Simulation summary

Task: estimate the r2SCAN+rVV10 result for RbTl2BO3 in P213.
Answer: pressure coefficient of the mean refractive index 32.61 10⁻³ per GPa, largest stress-optical coefficient 36.19 per TPa, largest longitudinal-mode acousto-optic figure of merit 58.6 10⁻¹⁵ s³/kg and maximum Brillouin figure of merit n⁷p²/(ρv) 758.2 10⁻⁹ m² s/kg

Task: estimate the r2SCAN+rVV10 result for InLuRb₂F₆ in I4/m, no. 87.
Answer: crystal density 4.90 g/cm³, energy relative to the most stable decomposition products 107 meV per atom and cohesive energy 4.71 eV atom⁻¹

Task: estimate the PBEsol result for KAgI2 in I4/mcm.
Answer: pressure coefficient of the mean refractive index 52.68 10⁻³ per GPa, largest stress-optical coefficient 28.52 per TPa, largest longitudinal-mode acousto-optic figure of merit 75.61 10⁻¹⁵ s³/kg and maximum Brillouin figure of merit n⁷p²/(ρv) 780.1 10⁻⁹ m² s/kg

Q: What does r2SCAN+rVV10 give for MgNaN in P4/nmm, no. 129?
A: The calculated lowest direct bandgap is 1.46 eV.

Q: What does r2SCAN, from the Fermi surface give for PbCaLi in P6̄m2, no. 187?
A: The average Drude plasma frequency is 2.60 eV.

Q: What does r²SCAN give for NaSrCoH4 in I-4m2?
A: The formation enthalpy is -0.30 eV atom⁻¹.

Task: estimate the a learned potential, Reuss's bound at 300 K, on a structure that the potential relaxed and DFT didn't result for CdTcB₄ in Pbam, no. 55.
Answer: KR (300 K, MLIP) 209.4 GPa

Q: What does r²SCAN give for La₂BaO₄ in Fd3̄m, no. 227?
A: The atomic volume is 20.6 Å³ per atom.

Q: What does r²SCAN give for Lu2(BO3)F3 in R32?
A: The formation enthalpy is -3.76 eV atom⁻¹.

Q: What does HSE06 give for Ba₃O₄ in Imm2, no. 44?
A: The calculated lowest direct bandgap is 4.23 eV.

Q: What does linear response in PBEsol give for Y2BeGe2 in P4/mbm?
A: The λe-ph is 0.36.

Q: What does r²SCAN give for maleevite (BaSi₂B₂O₈) (remark: without LO-TO splitting)?
A: The highest-frequency Γ mode without LO–TO splitting is 1164 cm-1.